HSE06 gives La-site Ni (Ni(La)) in A-type La2O3 (charge 0, spin 3/2, about C3v symmetry, nucleus: La with 7 O at 2.36 to 2.77 Å, 3.93 Å from the atom with the most spin, mean of 6 alike) (remark: hardly checked against measurements for such a metal; the isotropic part lacks core polarization) a ¹³⁹La isotropic hyperfine coupling constant of 6.01 MHz and an axial component T of the ¹³⁹La A-tensor (A∥ = a_iso + 2T) of 1.33 MHz.

r2SCAN predicts that an O atom (bonded to 3 Ga; 2.73 Å from the defect) at an O vacancy holding one H (charge +1; as H on metal; the missing O was bonded to 3 Ga; nearest metals Ga at 1.8 Å, Ga at 1.9 Å, Ga at 2.8 Å, Ga at 3.5 Å and Ga at 3.7 Å) in amorphous ternary oxide containing gallium and zinc in a mole ratio of 2 to 1 (remark: such values missed their lab check; a learned potential made the glass; includes a lasting rearrangement of the glass) has a nuclear quadrupole coupling constant C_Q of ¹⁷O of 6.48 MHz and a quadrupolar asymmetry parameter ηQ of 0.50.

r²SCAN (VASP) predicts that interstitial Na at the double Shockley stacking fault (6,2) on (0001) in SiC (P63mc) (4H polytype, Zhdanov numbers counted towards the Si face, charge +1) (remark: not checked against measurements; the roomier sites of the hexagonal layers at the fault's edges weren't tried; uncertain by about 0.01 eV from the potential step across the fault) has a guest–fault segregation energy from the favourable side of the polar fault, lowest site near its centre, negative if bound of 1.413 eV.

LAK on r²SCAN geometries predicts that InAlP2 (space group P-4m2) in which Be replaces 6.25% of the Al atoms (6.8×10²⁰ cm⁻³) (atomically ordered alloy, neutral dopants on a regular lattice, r2SCAN cell of the dopant-free crystal, SOC off) (remark: the same calculation in HSE06 missed its lab check) has a computed bandgap shift upon doping, measured between the host-like band edges of -0.015 eV.

RPBE on rescaled rev-vdW-DF2 geometries gives subsurface N_i in Ru(10-11) (N coverage of 1.5 atoms/nm², most favorable site 2.15 to 4.3 Å beneath the surface) (remark: the same calculation in rev-vdW-DF2 missed its lab check on pure metals) a solution energy of nitrogen with respect to gaseous NH3 less 3/2 H2 (exothermic negative) of 2.87 eV and a ΔE vs. N(ads) of 2.75 eV.

LDA gives perovskite SrTiO3 with 2 Ba for Sr and 2 Zr for Ti in 8 formula units (one quasi-random cell, stress-free) (remark: not checked against measurements) an energy with respect to 0.75 SrTiO3 + 0.25 BaZrO3 in their perovskite phases of 119.1 meV per formula unit.

r²SCAN on r²SCAN+rVV10 geometries gives a surface Zn atom (bonded to 3 O, and to N of the adsorbate; 0.1 Å above the adsorbate-free surface's top heavy atom; one of 2 alike) beside the adsorbed product of the step Sn(NMe2)4 → Sn(NMe2)3* + NMe2* on pristine wurtzite ZnO(10-10) (surface concentration Γ = 0.75 nm⁻²) (remark: the product may have lower forms) a ground-state Bader charge of Zn of 1.24 e, a final-state partial charge on Zn from Bader analysis, including the charge of the core hole of 1.79 e and a max–min spread in initial-state Zn 2p3/2 chemical shifts among like atoms of 0.16 eV.

r²SCAN+rVV10 on r²SCAN geometries predicts that the recoil ejection of H from the surface of non-crystalline SiO2 with 2.1 O–Si(CH3)3 and 2.1 OH per nm² (outward normal impulse on the hydrogen atom, bound to 1 surface oxygen atom and recessed 3.80 Å from the highest atom, 1.45 nm² simulation cell at 0 K) (remark: not checked against measurements; a learned potential made the glass) has a ΔE for removal of neutral H to infinity (all atoms frozen) of 5.59 eV.

r2SCAN predicts that H at the Σ13 (510)[001] symmetric tilt grain boundary in bcc W (one solute atom per 0.77 nm²) (remark: not checked against measurements) has a solute energy at the most stable free-surface site on either side of the fracture, relative to interstitial solution in bulk W (negative = segregates) of -1.87 eV.

r2SCAN predicts that the nearest metal to an H on metal at an O vacancy holding two H (charge +2) in a-In–Ga–Zn–O with cation ratio In:Ga:Zn = 2:3:1 (remark: such values missed their lab check; a learned potential made the glass; some sites include a lasting rearrangement of the glass) has a magnitude of the ⁷¹Ga quadrupole coupling constant C_Q, averaged over 8 sites where the metal is Ga of 17.2 MHz, a lowest absolute value of e²qQ/h (C_Q) for ⁷¹Ga among 8 such sites occupied by gallium of 6.9 MHz, a magnitude of the strongest ⁷¹Ga NMR quadrupolar coupling C_Q among 8 such Ga sites of 27.6 MHz and a 1σ width of the distribution of ⁷¹Ga quadrupolar coupling magnitudes C_Q over 8 sites where that atom is gallium of 7.3 MHz.

HSE06//r²SCAN+rVV10 predicts that the reaction HBr(g) → HBr(surface, split or whole) on initially bare rutile SnO2(110), after adsorbing 4.7 HBr per nm² (1.29 nm² cell) (remark: not checked against measurements; its electronic state is in doubt; sensitive to the slab's thickness) has an average ΔE of reaction over the coverage range from zero to the present coverage of -1.77 eV and a coverage-averaged reaction energy, 3.1 nm⁻² → this coverage of -1.07 eV.

HSE06 on r²SCAN+rVV10 geometries gives NaCl-type GaN with 12.5% Mg and 12.5% Sn substitution on the cation sublattice (zero pressure, one Ga36Mg6Sn6N48 SQS) (remark: not checked against measurements) a valence-band maximum relative to that of the wurtzite phase, aligned at the anions of -0.23 eV and a CBM offset from the wurtzite phase with alignment at the anions of -0.20 eV.

HSE06 predicts that P-site Si (Si(P)) in InP (charge 0, spin 1/2, about Cs symmetry, nucleus: In with 3 P at 2.55 to 2.59 Å and 1 Si at 2.56 Å, 2.56 Å from the atom with the most spin, mean of 2 alike) (remark: sensitive to the k-mesh; the isotropic part lacks core polarization) has a ¹¹⁵In HFC tensor principal value closest to zero of -35.5 MHz, a principal ¹¹⁵In hyperfine coupling constant of intermediate magnitude of -65.2 MHz and a principal ¹¹⁵In hyperfine coupling constant of largest magnitude of -68.7 MHz.

one-shot HSE06 on r²SCAN+rVV10 orbitals and geometries predicts that an isolated slab with 6 metal-atom layers built from bulk P42/nmc ZrO2 in the (101) orientation (indexed with a = 3.6 Å, b = 3.6 Å, c = 5.2 Å, no adsorbates, In-doped in the first cation layer, 2 In on Zr sites and 1 O vacancy per 45 Å² cell) (remark: not checked against measurements; the k-mesh can miss a band edge) has an ionization energy of the surface near the dopants of 7.66 eV, a VBM depth below the far-side vacuum level of 7.75 eV, an electron affinity χ on the dopant side of 2.74 eV, an electron affinity of the far surface of 2.83 eV and a computed electronic band gap (counting any surface states) of 4.92 eV.

HSE06 on r²SCAN geometries predicts that an O atom (bonded to 3 In and 1 Ga at 1.90 to 2.38 Å) in amorphous In-Ga oxide (In:Ga = 1:1) (defect-free, quenched sample 8) (remark: such values missed their lab check; a learned potential made the glass) has a nuclear quadrupole coupling constant C_Q of ¹⁷O of -4.03 MHz.

RPBE gives the Ru(0001)/Ti(0001) coincidence interface with a solute Si atom (interfacial solute density of one atom per 1.01 nm², 16:13 surface cells in coincidence at 13.9°, titanium layer strained by 2.2% and 2.2%) (remark: the same calculation in r2SCAN missed its lab check; an idealized interface, with no sites tried inside the Ti; a lower structure may exist; the conductor would break within itself first) a Rice-Wang ΔW_sep per solute, solute retained on the cleaved Ru surface (< 0 embrittling) of -0.48 eV.